| Formula | Symmetry | Theory | Mean Born effective charge Z* of bismuth [e] | Highest principal index of refraction | Lowest optic-mode frequency ω_opt,min [1/cm] |
|---|---|---|---|---|---|
| Bi2S2Te | R-3m, No. 166 | r²SCAN+D3 | 5.54 | 4.29 | 44 |